In2GaAl4P7 in Imm2, +1% biaxial strain in the (001) plane | GGA-PBE | conduction-band effective mass: 0.42 m_0
pyrophanite (MnTiO3) in R-3, +3.38% shear strain between [1-100] and [11-20] | GGA-PBE | conduction-band effective mass: 2.39 m_0